Simulation summary

Task: estimate the r2SCAN+DMFT at 600 K, paramagnetic result for AlMo2(BO3)3 in P-3c1 (double counting: following, bands: r2scan, kelvin: 600).
Answer: maximum persistent local magnetic moment along one axis in the paramagnetic state (DMFT) 2.87 Bohr magnetons